Simulation summary

Within HSE06 ΔSCF on r2SCAN geometries, the nearest metal to an H on metal at an O vacancy holding one H (charge -1; with two electrons trapped on metals) in amorphous In-Ga-Zn oxide (In:Ga:Zn = 4:1:1) (remark: not checked against measurements; a learned potential made the glass; without the cell's charged background, about 0.2 eV higher per unit of positive charge; most sites may ionize in a larger cell; some sites aren't minima in HSE06; some sites include a lasting rearrangement of the glass; most sites are probably less stable than at charge +1) is found to have a core-level In 3d binding-energy shift (relative to its element's mean in the defect-free film, mean over 13 sites where that is In) of -0.04 eV, a core-level In 3d binding-energy shift (relative to its element's mean in the defect-free film, lowest of 13 sites where that is In) of -0.27 eV, a core-level In 3d binding-energy shift (relative to its element's mean in the defect-free film, highest of 13 sites where that is In) of 0.26 eV, a core-level In 3d binding-energy shift (relative to its element's mean in the defect-free film, mean over the 4 sites where it's bonded to 4 O and 1 H) of 0.01 eV and a core-level In 3d binding-energy shift (relative to its element's mean in the defect-free film, mean over the 8 sites where it's bonded to 5 O and 1 H) of -0.10 eV.